Computed values

ZrSn2O6 (P4_2/mnm, no. 136), temperature: 300, mass of: Zr, mass: 27.0 by Boltzmann equation in PET-MAD, on a structure that the potential relaxed and DFT didn't, with Zr's mass set to 27 → share of the lattice thermal conductivity that is tunnelling between modes at 300 K by the Boltzmann equation in a learned potential, with one element's mass changed 2.00 %, share of the heat-carrying phonons' scattering that is by four-phonon collisions at 300 K by the Boltzmann equation in a learned potential, with one element's mass changed 4.0 %, free path beyond which half of the heat is carried at 300 K by the Boltzmann equation in a learned potential, with one element's mass changed 74.4 nm, lattice thermal conductivity along a at 300 K by the Boltzmann equation in a learned potential, with one element's mass changed 23.50 W/(m K), lattice thermal conductivity along b at 300 K by the Boltzmann equation in a learned potential, with one element's mass changed 23.50 W/(m K), lattice thermal conductivity along c at 300 K by the Boltzmann equation in a learned potential, with one element's mass changed 24.24 W/(m K)
Bi2Ti2O7 (bismuth pyrotitanate) (P4_1, no. 76) by r2SCANh → net magnetic moment 0.00 μB/atom
La2MgSnO6 (P21/c), temperature: 300 by r2SCAN → lattice thermal conductivity in its best direction at 300 K by the Boltzmann equation in r2SCAN 5.24 W/(m K), mean lattice thermal conductivity with one isotope of each element at 300 K by the Boltzmann equation in r2SCAN 4.86 W/(m K), share of the heat-carrying phonons' scattering that is by four-phonon collisions at 300 K by the Boltzmann equation in r2SCAN 4.8 %, free path beyond which half of the heat is carried at 300 K by the Boltzmann equation in r2SCAN 80.3 nm, lattice thermal conductivity along a at 300 K by the Boltzmann equation in r2SCAN 5.24 W/(m K), lattice thermal conductivity along b at 300 K by the Boltzmann equation in r2SCAN 4.28 W/(m K)
BHSe (P6_3mc, no. 186) by HSE06+D3 → formation energy -0.19 eV/atom
TiGe7O16 (Cmmm, no. 65) by r2SCAN → density 5.95 g/cm³, energy above competing phases 5 meV/atom, cohesive energy 5.22 eV/atom
K3MgBiCN2 (P3m1, no. 156) by r2SCAN+rVV10 → volume 24.5 Å³/atom
LaGdCuTiO6 (P2_1, no. 4) by r2SCAN+U (remark: without LO-TO splitting) → highest zone-center phonon frequency 744 cm-1
Re2IrGaGe4 (P-4n2), temperature: 300 by Boltzmann equation in r2SCAN → mean lattice thermal conductivity in r2SCAN at 300 K 1.98 W/(m K), lattice thermal conductivity in its worst direction at 300 K by the Boltzmann equation in r2SCAN 1.64 W/(m K), ratio of the best direction's lattice thermal conductivity to the worst's at 300 K by the Boltzmann equation in r2SCAN 1.30, mean width of the phonons, as a share of their frequency, in r2SCAN at 300 K 2.1 %, share of the lattice thermal conductivity that is tunnelling between modes at 300 K by the Boltzmann equation in r2SCAN 21.46 %
NiFe2AlTe2 (P6_3/mmc, no. 194) by r2SCAN → lowest plasma frequency of any direction 0.61 eV, highest plasma frequency of any direction 2.01 eV, plasma frequency along a 2.01 eV, plasma frequency along b 2.01 eV, plasma frequency along c 0.61 eV, root-mean-square Fermi velocity 2.52 10⁵ m/s
monoclinic Co4Al13 (C2/m, no. 12) by r2SCAN → computed band gap 0.00 eV
CaYCu2O4 (I4/mmm, no. 139) by r2SCAN → least plasma energy over polarisations 1.55 eV, ratio of the second-greatest to the greatest of the three principal plasma energies 1, share of sunlight that a flat surface absorbs 59 %, transmittance of daylight through a film 10 nm thick 84 %, plasmonic quality −ε1/ε2 at 633 nm 0.00, reflectance at 633 nm 8 %
Na3CaFe2(PO4)3 (R-3c) by HSE06, on the structure from r2SCAN+U, of the electrons alone, at long wavelengths → refractive index 1.646, birefringence 0.002
CdZn(CN2)2 (P-4m2, no. 115) by r2SCAN+rVV10 → density 3.72 g/cm³, energy above competing phases 65 meV/atom, cohesive energy 4.75 eV/atom
LiFeF4 (P2_1/c, no. 14) by r2SCAN+U → shear modulus 37 GPa, Young's modulus 93 GPa
MgSb2I2 (P-3m1, no. 164), temperature: 600, bands: hse06, carriers: holes, doping: 19 by AMSET without the carriers' screening of phonons (r2SCAN's bands fitted to HSE06's, with spin-orbit coupling) → Seebeck coefficient with 10¹⁹ holes per cm³ at 600 K by AMSET 378 μV/K, peak power factor with holes at 600 K by AMSET 7.0 μW/(cm K²), peak power factor with holes at 600 K by AMSET along the best axis 9.2 μW/(cm K²), ratio of the best axis's peak power factor with holes at 600 K by AMSET to the worst axis's at that doping 3.0, peak figure of merit with holes at 600 K for an assumed lattice 0.35
La2W3O12 (lanthanum(III) tungstate) (P-42_1m, no. 113) by r2SCAN0 → electronic permittivity 2.81, lowest optical vibration at Γ 36 cm⁻¹, highest vibration at Γ, with the longitudinal shift 1037 cm⁻¹
Li4B3C5 (P-6m2) by r2SCAN → formation energy -0.33 eV/atom
Ga2AlP3 (Pmma, no. 51), carriers: holes, per-atom: 0.05 by r2SCAN → superconducting temperature with 0.05 holes per atom in r2SCAN 1.5 K, superconducting temperature by anisotropic theory with 0.05 holes per atom in r2SCAN 1.7 K, electron-phonon coupling λ with 0.05 holes per atom in r2SCAN 0.44, logarithmic mean energy of the phonons that couple with 0.05 holes per atom in r2SCAN 21.4 meV
Ta2O3Br3 (Pmmm, no. 47) by HSE06 → computed least direct gap 1.78 eV, density 5.13 g/cm³, energy above competing phases 6 meV/atom
Hg3In2 (I-43d, no. 220) by r2SCAN → net magnetic moment 0.00 μB/atom
Co2Ni5Pd (P4/mmm, no. 123) by r2SCAN → volume 11.2 Å³/atom
La3Zn2N3 (I4/mmm, no. 139) by r2SCAN, from the optical spectrum → plasma energy of the free electrons 3.07 eV
Lu2IBr5 (P4_322, no. 95) by r2SCAN → net magnetic moment 0.00 μB/atom
KSbS2 (C2/c, no. 15) by r2SCAN → net magnetic moment 0.00 μB/atom